Computed values

1. perovskite KNiF3 [Pm-3m], Ba substituting for K, 1 in 6: DFT (PBEsol) lattice constant a 4.017 Å, mean distance from the doped site to its 12 nearest neighbours 2.792 Å, change in volume per atom 3.125 %
2. rutile-type PdF₂ [P4₂/mnm]: DFT (PBEsol) lattice constant a 4.828 Å, lattice constant c 3.465 Å, density 5.939 g/cm³, mean distance to the nearest neighbour 2.088 Å, shortest distance between two atoms 2.088 Å; vs observed: a = 4.931, c = 3.367 Å (rutile), density 5.8 g/cm³ (tetragonal)
3. PtCu5 [P-3m1]: DFT (PBEsol) lattice constant a 2.602 Å, lattice constant c 12.41 Å
4. Ti₂CN [R-3m]: DFT (PBEsol) lattice constant a 3.004 Å, lattice constant c 14.74 Å